DFT-PBEsol predicts that D1a Ni4Mo (-1.5% biaxial strain in the (001) plane) has a lowest zone-centre optic mode frequency (negative when imaginary) of 209.3 cm^-1.

PET-OMat-S (machine-learned potential) gives ZrNi6Si4 (zirconium nickel silicide) (space group P-6m2) a lowest zone-centre optic mode frequency (negative when imaginary) of 120.0 cm^-1.

DFT-HSE06 predicts that L21 AlCu2Hf has a lowest zone-centre optic mode frequency (negative when imaginary) of 142.8 cm^-1.

rVV10 predicts that SiSH2 (space group Cm) (remark: doubtful) has a lowest zone-centre optic mode frequency (negative when imaginary) of 57.62 cm^-1.

DFT-r2SCAN gives RbO2Cl (space group Cmcm) a lowest zone-centre optic mode frequency (negative when imaginary) of 26.10 cm^-1, a mean electronic dielectric constant ε∞ of 2.453 and an orientationally averaged refractive index in the long-wavelength limit of 1.566.

DFT-r2SCAN predicts that CrB-type NbB (space group Cmcm) (+4.5% biaxial strain in the (010) plane, other dimensions held) has a lowest zone-centre optic mode frequency (negative when imaginary) of 180.2 cm^-1.

MACE-MPA-0 (machine-learned potential) gives WSi3C4 (space group Amm2) (-3% biaxial strain in the (001) plane) a lowest zone-centre optic mode frequency (negative when imaginary) of 136.1 cm^-1.

DFT-PBEsol gives CaRh2GaSi (calcium rhodium gallium silicide) (space group I4mm) (at 10 GPa) a lowest zone-centre optic mode frequency (negative when imaginary) of 163.3 cm^-1.

PET-MAD-S 1.6 (machine-learned potential) gives NiAs-type CuSn (space group P63/mmc) (+2% biaxial strain in the (0001) plane, other dimensions held) a lowest zone-centre optic mode frequency (negative when imaginary) of 89.54 cm^-1.

SevenNet-l3i5 (machine-learned potential) gives Sr3AlO (strontium aluminum oxide) (space group Pm-3m) a lowest zone-centre optic mode frequency (negative when imaginary) of 67.72 cm^-1.

PET-OMat-S (machine-learned potential) predicts that Ge2Sn5C (space group Pmm2) has a lowest zone-centre optic mode frequency (negative when imaginary) of 30.49 cm^-1.

r2SCAN+rVV10 gives W2TiMoS8 (tungsten titanium molybdenum sulfide) (space group P3m1) a lowest zone-centre optic mode frequency (negative when imaginary) of 17.77 cm^-1.

PET-OMAD-S (machine-learned potential) predicts that K2PdH6 (space group Fm-3m) has a lowest zone-centre optic mode frequency (negative when imaginary) of 113.8 cm^-1.

N12 predicts that CoGeSi (space group F-43m) has a lowest zone-centre optic mode frequency (negative when imaginary) of 243.4 cm^-1.

DFT-PBEsol predicts that Li3MoO3F3 (space group R3) has a lowest zone-centre optic mode frequency (negative when imaginary) of 153.7 cm^-1, a mean electronic dielectric constant ε∞ of 3.002, an orientationally averaged refractive index in the long-wavelength limit of 1.733 and a refractive index difference ne − no of -0.138.

DFT-r2SCAN predicts that LaBa2SbO6 (space group R-3) has a lowest zone-centre optic mode frequency (negative when imaginary) of 34.79 cm^-1, a mean electronic dielectric constant ε∞ of 4.013, an orientationally averaged refractive index in the long-wavelength limit of 2.003 and a refractive index difference ne − no of -0.021.

DFT-r2SCAN predicts that Zn4HgSSe4 (space group R3m) (+1% biaxial strain in the (10-10) plane) has a lowest zone-centre optic mode frequency (negative when imaginary) of 22.61 cm^-1.

DFT (LDA) predicts that I2Br (space group C2) (remark: doubtful: it relaxed to a cell whose proportions differ from the given one's by over 8%) has a lowest zone-centre optic mode frequency (negative when imaginary) of 27.64 cm^-1.

rev-vdW-DF2 predicts that CaRhN (calcium rhodium nitride) (space group P4/mmm) has a lowest zone-centre optic mode frequency (negative when imaginary) of 160.9 cm^-1.

DFT-PBEsol predicts that Mg6SeTe5 (space group R3) has a lowest zone-centre optic mode frequency (negative when imaginary) of 38.38 cm^-1.

PET-OMat-S (machine-learned potential) gives intermetallic Au3Cu2Sn (space group R32) a lowest zone-centre optic mode frequency (negative when imaginary) of 23.58 cm^-1.

DFT-PBEsol gives WNbCSn (space group P-3m1) a lowest zone-centre optic mode frequency (negative when imaginary) of 55.45 cm^-1, an ab-plane electron-phonon resistivity at 300 K of 26.98 μΩ cm, a 300 K lattice-scattering resistivity along c of 51.79 μΩ cm, a λ of 0.671 and an electron mean free path at 300 K of 3.917 nm.

DFT-PBEsol gives orthorhombic BaSi2 (space group Pnma) (+0.8% biaxial strain in the (010) plane) a lowest zone-centre optic mode frequency (negative when imaginary) of 54.47 cm^-1.

DFT-HSE06 gives Mg2GeO4 (space group Imma) a lowest zone-centre optic mode frequency (negative when imaginary) of 160.0 cm^-1.